Q: What does HSE06 give for a H–B defect pair (H_{i}–B_{Si}) in HfSiO4 in I41/amd (charge -1, spin 1/2, about C1 symmetry, nucleus: O with 1 Si at 1.65 Å and 2 Hf at 2.10 to 2.12 Å, 2.61 Å from the atom with the most spin) (remark: this charge is never the stable one)?
A: The isotropic ¹⁷O hyperfine coupling a is -65.6 MHz, the axial ¹⁷O hyperfine coupling b (A∥ = a + 2b) is -8.12 MHz, the quadrupole coupling eQVzz/h of ¹⁷O is -2.42 MHz, the field-gradient asymmetry η is 0.65, the net spin on the atom (in its Voronoi cell) is 0.060 electrons and the net s spin on the atom (in its PAW sphere) is 0.007 electrons.